Calculated properties

[r²SCAN+rVV10 and r²SCAN] BaAg2GeSe4 (I222): largest longitudinal e = 0.07 C/m², largest longitudinal d = 1.8 pC/N, largest shear d = 8.1 pC/N, size of hydrostatic d = 0.0 pC/N, largest longitudinal g = 17.1 mV m/N, largest thickness coupling k2 = 0.1 %
[r2SCAN] TiMgTeO6 (P-31c, #163), at 300 K: cubic forces at classical thermal displacements percent of harmonic = 13, four phonon percent of heat carrying phonons scattering = 6, tunnelling percent of conductivity = 6